Calculated properties

Calculations on Y$_{3}$LuGa$_{4}$ intermetallic (Cm, No. 8) with HSE06 yield a calculated bandgap of 0.00 eV.